Calculated properties

| Formula | Symmetry | Theory | Calculated band gap [eV] |
|---|---|---|---|
| C16H12N8O2 | P-1 | HSE06+D3(BJ) | 2.98 |